Calculated properties

WCoP (space group #62), structure optimized with r2SCAN, axes chosen so that c > a > b
functional: r²SCAN with spin–orbit coupling
(ρ₀λ)_a, constant mean free path: 49.2 ×10⁻¹⁶ Ω m²
b-axis ρ₀λ figure of merit in the constant-mean-free-path approximation: 15.9 ×10⁻¹⁶ Ω m²
ρλ along the c axis at constant λ: 23.5 ×10⁻¹⁶ Ω m²
constant-mean-free-path ρλ (harmonic mean over the three principal axes): 23.8 ×10⁻¹⁶ Ω m²

HfPdSi (space group #62), structure optimized with r2SCAN, axes chosen so that c > a > b
functional: PBEsol
remark: its Fermi surface is small, so slight doping could change this greatly
(ρ₀λ)_a, constant mean free path: 161 ×10⁻¹⁶ Ω m²
b-axis ρ₀λ figure of merit in the constant-mean-free-path approximation: 117 ×10⁻¹⁶ Ω m²
ρλ along the c axis at constant λ: 210 ×10⁻¹⁶ Ω m²
constant-mean-free-path ρλ (harmonic mean over the three principal axes): 154 ×10⁻¹⁶ Ω m²

SrAu3Al2 (space group Pnma), r2SCAN structure, axes b < c < a
functional: PBEsol
(ρ₀λ)_a, constant mean free path: 24.7 ×10⁻¹⁶ Ω m²
b-axis ρ₀λ figure of merit in the constant-mean-free-path approximation: 19.2 ×10⁻¹⁶ Ω m²
ρλ along the c axis at constant λ: 21.7 ×10⁻¹⁶ Ω m²
constant-mean-free-path ρλ (harmonic mean over the three principal axes): 21.6 ×10⁻¹⁶ Ω m²

BaMg4Si3 (space group #123), after r2SCAN structural relaxation
functional: PBEsol
(ρ₀λ)_a, constant mean free path: 50.0 ×10⁻¹⁶ Ω m²
ρλ along the c axis at constant λ: 92.4 ×10⁻¹⁶ Ω m²
constant-mean-free-path ρλ (harmonic mean over the three principal axes): 59.1 ×10⁻¹⁶ Ω m²

LaPd2In (space group #194), after r2SCAN structural relaxation
functional: r2SCAN
(ρ₀λ)_a, constant mean free path: 11.9 ×10⁻¹⁶ Ω m²
ρλ along the c axis at constant λ: 22.9 ×10⁻¹⁶ Ω m²
constant-mean-free-path ρλ (harmonic mean over the three principal axes): 14.1 ×10⁻¹⁶ Ω m²

C15 NaPt2, after r2SCAN structural relaxation
functional: HSE06
ρ₀λ product (constant mean free path approximation): 13.1 ×10⁻¹⁶ Ω m²

Pt2CuAl (space group #123), after r2SCAN structural relaxation
functional: LAK
(ρ₀λ)_a, constant mean free path: 23.6 ×10⁻¹⁶ Ω m²
ρλ along the c axis at constant λ: 15.2 ×10⁻¹⁶ Ω m²
constant-mean-free-path ρλ (harmonic mean over the three principal axes): 19.9 ×10⁻¹⁶ Ω m²

LaIrSi3 (space group #107), after r2SCAN structural relaxation
functional: PBEsol
(ρ₀λ)_a, constant mean free path: 19.7 ×10⁻¹⁶ Ω m²
ρλ along the c axis at constant λ: 18.9 ×10⁻¹⁶ Ω m²
constant-mean-free-path ρλ (harmonic mean over the three principal axes): 19.4 ×10⁻¹⁶ Ω m²

LuIr2 (space group Fd-3m), r2SCAN structure
functional: PBEsol
ρ₀λ product (constant mean free path approximation): 22.2 ×10⁻¹⁶ Ω m²

Ta2PdSe6 (space group C2/m), r2SCAN structure, axes b < c < a
functional: r²SCAN with spin–orbit coupling
remark: without dispersion, so weakly bound layers or chains may lie too far apart
constant-mean-free-path ρλ (harmonic mean over the three principal axes): 90.8 ×10⁻¹⁶ Ω m²

LiNi2Si (space group #225), after r2SCAN structural relaxation
functional: r2SCAN
ρ₀λ product (constant mean free path approximation): 6.31 ×10⁻¹⁶ Ω m²

SrAg4Sb2 (space group R-3m), r2SCAN structure
functional: LAK
(ρ₀λ)_a, constant mean free path: 69.2 ×10⁻¹⁶ Ω m²
ρλ along the c axis at constant λ: 89.9 ×10⁻¹⁶ Ω m²
constant-mean-free-path ρλ (harmonic mean over the three principal axes): 75.0 ×10⁻¹⁶ Ω m²

BaRh2B2 (space group #139), after r2SCAN structural relaxation
functional: r²SCAN with spin–orbit coupling
(ρ₀λ)_a, constant mean free path: 24.2 ×10⁻¹⁶ Ω m²
ρλ along the c axis at constant λ: 46.9 ×10⁻¹⁶ Ω m²
constant-mean-free-path ρλ (harmonic mean over the three principal axes): 28.8 ×10⁻¹⁶ Ω m²

LuPtAl (space group #62), structure optimized with r2SCAN, axes chosen so that c > a > b
functional: r2SCAN
(ρ₀λ)_a, constant mean free path: 16.3 ×10⁻¹⁶ Ω m²
b-axis ρ₀λ figure of merit in the constant-mean-free-path approximation: 15.9 ×10⁻¹⁶ Ω m²
ρλ along the c axis at constant λ: 25.2 ×10⁻¹⁶ Ω m²
constant-mean-free-path ρλ (harmonic mean over the three principal axes): 18.3 ×10⁻¹⁶ Ω m²

MnP-type palladium monosilicide, structure optimized with r2SCAN, axes chosen so that c > a > b
functional: HSE06
(ρ₀λ)_a, constant mean free path: 10.9 ×10⁻¹⁶ Ω m²
b-axis ρ₀λ figure of merit in the constant-mean-free-path approximation: 14.9 ×10⁻¹⁶ Ω m²
ρλ along the c axis at constant λ: 16.6 ×10⁻¹⁶ Ω m²
constant-mean-free-path ρλ (harmonic mean over the three principal axes): 13.7 ×10⁻¹⁶ Ω m²

delta′-Al3Li, after r2SCAN structural relaxation
functional: HSE06
ρ₀λ product (constant mean free path approximation): 8.26 ×10⁻¹⁶ Ω m²